{"compound": "LaZn4", "space_group": "Cmcm", "method": "DFT-HSE06", "N(E) within ~0.4 eV of EF [states/eV per atom]": 0.479}
{"compound": "Cu2PdPt", "space_group": "Fm-3m", "method": "PET-OMat-S (machine-learned potential)", "volume [Å³/atom]": 13.7}
{"compound": "AgAu2InMg2Y3", "space_group": "Amm2", "method": "DFT-r2SCAN", "volume [Å³/atom]": 22.9}
{"compound": "Ge4La3Pt2", "space_group": "C2/m", "method": "r²SCAN+D3(BJ)-ATM", "N(E) within ~0.2 eV of EF [states/eV per atom]": 0.451}
{"compound": "Au3Co2Ti3", "space_group": "P-62m", "method": "PET-OMat-S (machine-learned potential)", "compression modulus [GPa]": 156}
{"compound": "Ta5W3", "space_group": "R32", "method": "PET-MAD-S 1.6 (machine-learned potential)", "formation energy from the elements [eV/atom]": 0.02}
{"compound": "Hf2TaSSe5", "system": "neutral Hf vacancy (next to 2 S and 4 Se) in a sheet, 27-atom cell", "method": "BEEF-vdW", "remark": "doubtful", "work function φ [eV]": 5.96}
{"compound": "Ca2O7V2", "space_group": "C2/m", "method": "MACE-MPA-0 (machine-learned potential)", "lowest zone-centre optic mode frequency (negative when imaginary) [cm-1]": 102.7}
{"compound": "V2Ir3Al", "space_group": "P4/mmm", "system": "In substituting for Al, 1 in 4", "method": "DFT-PBEsol", "N(E) within ~0.4 eV of EF [states/eV per atom]": 0.809}
{"compound": "Ag2Al", "space_group": "P2/m", "system": "substitutional Li impurity at the Ag site (Li_Ag) (next to 10 Ag and 2 Al), 1 in 16", "method": "r²SCAN+SOC", "remark": "doubtful", "N(E) within ~0.4 eV of EF [states/eV per atom]": 0.251}
{"compound": "Nb3W5", "space_group": "Im-3m", "system": "neutral W monovacancy (V_W) (next to 8 W), 32-atom cell", "method": "DFT-r2SCAN", "average outward breathing displacement of the defect's nearest neighbours [Å]": -0.018, "max. displacement of host atoms [Å]": 0.018}
{"compound": "NScTi", "space_group": "Pnma", "system": "(100) surface plane, 10.6 Å film", "method": "HSE03", "remark": "doubtful: it includes the strain energy of another functional's geometry", "specific surface energy [J m⁻²]": 1.75}
{"compound": "BaO4SnSr", "space_group": "Cmcm", "system": "substitutional Na impurity at the Sr site (Na_Sr), 1 in 6", "method": "DFT-HSE06", "remark": "doubtful: it includes the strain energy of another functional's geometry", "substitution energy E_sub [eV]": 5.21}
{"compound": "F6Na2Th", "space_group": "P-31m", "method": "PET-MAD-S 1.6 (machine-learned potential)", "arithmetic mean of the Voigt and Reuss shear moduli [GPa]": 17.99, "Young's modulus (Voigt–Reuss–Hill average) [GPa]": 46.95, "C11 [GPa]": 52.49, "C12 [GPa]": 27.67, "C13 [GPa]": 35.99, "C33 [GPa]": 61.99}
{"compound": "AgAlCd2Te4", "space_group": "I-42m", "system": "substitutional Bi impurity at the Te site (Bi_Te), 1 in 16", "method": "DD-RSH-CAM", "theoretical largest Eg near the Fermi energy [eV]": 0.696, "theoretical E_LUMO − E_HOMO [eV]": 0.296, "total spin moment ms of the cell [μ_B]": 1, "maximum spin magnetic moment on a single atom [μ_B]": 0.315}
{"compound": "MgCd2SnO4", "space_group": "Amm2", "system": "neutral Mg interstitial, 32-atom cell", "method": "PBEsol+D3(BJ)", "remark": "doubtful", "total spin moment ms of the cell [μ_B]": 0.220, "maximum spin magnetic moment on a single atom [μ_B]": 0.058}